DFT results

Calculations on an isolated Si solute atom in L10 MnAl with r2SCAN (remark: it replaces Al; with a chemical potential of -0.6 eV for the replaced atom) yield a heat of solution with respect to the pure elemental solute of -0.56 eV. Calculations on the (100) surface of CH3CoNa3O7P2 (P21/m) (ending in O (out of PO) over 2 H, C, P (out of PO) and Na, from the bulk band edges) with r²SCAN+rVV10 yield an EA of 2.87 eV. Calculations on a Bi4Nb2O11(101) slab (#2) (outermost layer 2 O (out of BiO2), subsurface Bi (out of BiO2) and Bi, from the bulk band edges) with r2SCAN yield an ionization energy of 5.68 eV. With r²SCAN with HSE06 band edges, we obtain for La3Cu3Sb4 (#220) (remark: only lower bounds) a p-type doping limit above the VBM of -0.59 eV and an n-type doping limit below the CBM of 0.06 eV. Calculations on a MgBeS2(102) slab (#122) (outermost layer S, subsurface Mg2Be2S2, from the bulk band edges) with HSE06 yield an EA of 2.86 eV. Calculations on the (11-22) surface of BaPdWO6 (P312) (ending in O over 2 O, from the bulk band edges) with HSE06 yield an ionization energy of 7.39 eV. Calculations on antisite Ga on the Bi sublattice (Ga_{Bi}) in Bi25GaO39 (#1) (Wyckoff position 1a (0.25, 0.07, 0.58)) with r²SCAN with HSE06 band edges (remark: further charges may be stable) yield an emission FWHM at 300 K for hole capture in charge state -2 of 0.54 eV. Calculations on the (101) facet of paolovite (Pd2Sn) (outermost layer Sn, subsurface Pd and 2 Pd) with r2SCAN yield a specific surface energy of 1.14 J/m².